DFT results

formula & symmetry & system & theory & remark & result \\
\hline
the reaction Rh(Me-amd)(CO)2* → Rh(CO)2* + Me-amd* on Rh(111) precovered with 23.5 B per nm² & - & 1.57 nm² cell, Me-amd: N,N'-dimethylacetamidinate & rev-vdW-DF2 & this method missed its lab check on clean surfaces' barriers; the layer has a lower arrangement that the search missed; the surface itself rearranges; the search may have missed a lower arrangement of the layer; DFT didn't follow the whole path; it binds differently on the clean surface & transition-state destabilization relative to the clean surface, both energies referenced to the gas (positive = less stable) 0.98 eV \\
a-In-Zn-O (cation ratio In:Zn = 2:1) & - & O atom (bonded to 2 In and 2 Zn; 3.42 Å from the defect) at an O vacancy holding one H (charge +1; as H on metal; the missing O was bonded to 1 In and 2 Zn; nearest metals Zn at 1.9 Å, In at 1.9 Å, Zn at 2.4 Å, In at 3.4 Å and In at 3.5 Å) & r2SCAN & such values missed their lab check; a learned potential made the glass; the sign means little, as η is near 1 & ¹⁷O quadrupole coupling C_Q (eQV_zz/h) 1.52 MHz; η$_{Q}$ 0.90 \\
Mg/W co-substituted Hf$_{0.5}$Zr$_{0.5}$O$_{2}$ (monoclinic, P21/c) with cation fractions of 6.25% and 6.25%, respectively & - & zero pressure, one Hf$_{14}$Zr$_{14}$Mg$_{2}$W$_{2}$O$_{64}$ SQS & LDA & not checked against measurements & energy relative to the polar orthorhombic Pca2_1 phase -38.3 meV per formula unit \\
shorted capacitor of tetragonal (P42/nmc) HfO2 (100) between RuAl(110) electrodes & - & 8 cation planes thick, clamped to the polar phase's lattice, pseudocubic indices, fourfold axis in the plane along the polar phase's long axis, CsCl-type RuAl strained to fit the film, abrupt single-domain model & RPBE on r²SCAN+rVV10 geometries & not checked against measurements; the film's middle turned polar & relative energy (same capacitor with a polar film = 0) 36 meV per formula unit \\
excess In atom in non-crystalline LaAlO$_{3}$ & - & charge state +1, E$_{F}$ at midgap, averaged over the lowest-energy site of each cell & HSE06 on r²SCAN geometries & not checked against measurements; a learned potential made the glass & E$_{sol}$ (ref. free In atom) -1.06 eV \\
wurtzite AlN & P63mc & O on N's site next to Sc on Al's site, in its lowest form at each charge & r2SCAN & not checked against measurements & (+1/0) thermodynamic transition level above the valence band edge 4.19 eV; pressure coefficient of the (+1/0) transition level relative to the valence band maximum 12 meV/GPa; pressure coefficient of the depth of the (+1/0) charge transition level below the conduction band edge 30 meV/GPa \\
As vacancy near the heterointerface of In$_{0.5}$Al$_{0.5}$As grown pseudomorphically on In$_{0.5}$Ga$_{0.5}$As(001) & - & 6.6 Å from interface 1 on the In$_{0.5}$Ga$_{0.5}$As side, at a site with 2 Ga and 2 In nearest neighbours & HSE06 & one site in one model; one charge is only metastable; this method missed its lab check; includes rebonding & E$_{T}$,vert(+2→+1) − E$_{V}$(In$_{0.5}$Ga$_{0.5}$As) 0.12 eV; Franck-Condon shift in the final state of the +2 → +1 charge transition 0.69 eV; mass-weighted displacement ΔQ between charge states +2 and +1 8.1 amu^½ Å \\
breakdown of CH$_{2}$C(N)NC already adsorbed on Al/Ru-terminated RuAl(110) into CH$_{2}$CN* and CN* & - & - & rev-vdW-DF2 & not checked against measurements & reaction energy at infinite separation of the adsorbed species -0.05 eV \\